Computed values

| compound | symmetry | case | method | remark | highest Γ-point phonon frequency [cm^-1] | measured |
|---|---|---|---|---|---|---|
| rutile tin(IV) oxide | - | - | revPBE | without LO-TO splitting | 676 | highest zone-centre phonon 776 cm⁻¹ (rutile, single crystal, B2g, Raman) |
| Ge3Si | P-4m2 | -2% biaxial strain in the (100) plane | DFT-PBEsol | without LO-TO splitting | 410 | - |